First-principles data

## Ag₅Ba (P6/mmm)
r²SCAN results
total e–ph coupling constant: 0.53
relative contribution of the three lowest phonon branches to λ: 35 %
superconducting T_c: 0.75 K
anisotropic T_c: 0.92 K
McMillan superconducting critical temperature: 0.88 K
Tc (Allen-Dynes): 0.90 K

## NiPS₃ (R3̄), at T = 600 K
r2SCAN+rVV10 results
median speed of heat-carrying phonons along the lowest-κ direction: 2.2 km/s
κ-weighted median phonon lifetime for transport along the least conductive direction: 22 ps

## Ca₅Zn₃ (I4/mcm)
r²SCAN results
remark: has imaginary modes; without LO-TO splitting
highest-frequency Γ mode without LO–TO splitting: 183 cm⁻¹

## B₆Co₂₀Mn₃ (Fm3̄m)
r²SCAN results
average linear coefficient of thermal expansion (CTE) at 1000 K: 15.1 ppm/°C

## Ca4P2Te (Fd-3m)
r2SCAN+rVV10 results
mean Ca on-site force constant: 81 N/m
mean P on-site force constant: 104 N/m
mean Te on-site force constant: 65 N/m

## AlInMnSe₄ (I4̄)
r2SCAN+rVV10 results
calculated band gap: 1.93 eV

## Ag₃NbTe₄ (P4̄3m)
r2SCAN+rVV10 and r2SCAN results
Froehlich coupling parameter of the electron polaron: 0.313
polaron binding energy E_pol (electron): 4.4 meV
m*_pol (electron): 1.1 m₀
valence-band Fröhlich constant: 0.220
binding energy of the hole polaron: 3.1 meV
polaron effective mass m_p* (holes): 0.57 m₀

## AsAuSi (C2)
r²SCAN results
remark: signs depend on the cell's orientation
second-order NLO tensor element d23: -209 pm/V
second-order NLO tensor element d16: 87.9 pm/V
second-order NLO tensor element d22: -50.0 pm/V
second-order NLO tensor element d14: 29.2 pm/V

## BBa₃PS₇ (Pnma)
r2SCAN+rVV10 results
highest phonon frequency ω_max: 870 cm⁻¹
phonon band centre: 241 cm⁻¹
first-moment Debye temperature: 463 K
maximum phonon gap: 231 cm⁻¹
phonon zero-point energy E_ZP: 44.9 meV/atom
specific isochoric heat capacity c_v at T = 298 K: 0.380 J/g·K

## Ag₂AsInS₄ (P1)
r²SCAN results
remark: signs depend on the cell's orientation
purely electronic Pockels coefficient r11: 5.98 pm/V
purely electronic Pockels coefficient r32: 4.61 pm/V
purely electronic Pockels coefficient r43: 4.68 pm/V
purely electronic Pockels coefficient r31: 2.07 pm/V
purely electronic Pockels coefficient r12: 1.62 pm/V
purely electronic Pockels coefficient r53: 2.49 pm/V

## Al₂S₆Zn₃ (R3), at T = 300 K
r²SCAN results
κ_L,a: 12 W m⁻¹ K⁻¹
lattice thermal conductivity along the b axis: 12 W m⁻¹ K⁻¹
phonon thermal conductivity parallel to c: 11 W m⁻¹ K⁻¹

## BaP₁₀ (Cmc2₁), p-type conduction
r2SCAN+SOC results
thermopower S with 1e+18 carriers/cm³ at room temperature: 554 uV/K
thermopower S with 1e+19 carriers/cm³ at room temperature: 358 uV/K
thermopower S with 1e+20 carriers/cm³ at room temperature: 180 uV/K
thermopower S with 1e+21 carriers/cm³ at room temperature: 48 uV/K

## B₂BaO₁₃S₃ (Pnma)
r²SCAN results
average phonon frequency of the Ba atoms: 100 cm⁻¹
average phonon frequency of the B atoms: 821 cm⁻¹
average phonon frequency of the S atoms: 693 cm⁻¹
average phonon frequency of the O atoms: 548 cm⁻¹

## catamarcaite (Cu₆GeS₈W)
r²SCAN results
elastic stiffness C11: 104 GPa
elastic stiffness C12: 48.7 GPa
elastic stiffness C13: 42.7 GPa
elastic stiffness C33: 121 GPa
elastic stiffness C44: 25.5 GPa

## La₂Rh₃Si₅ (Ibam)
r²SCAN results
highest phonon frequency ω_max: 369 cm⁻¹
phonon band centre: 206 cm⁻¹
first-moment Debye temperature: 395 K
maximum phonon gap: 21 cm⁻¹
phonon zero-point energy E_ZP: 38.3 meV/atom
specific isochoric heat capacity c_v at T = 298 K: 0.312 J/g·K

## ordered Hf₀.₅Ti₀.₅O₂ (P2/c)
r²SCAN results
root-mean-square displacement of oxygen atoms along a at 298 K: 0.071 Å
rms vibrational amplitude of O in the b direction at 298 K: 0.072 Å
rms displacement of O along c at 298 K: 0.073 Å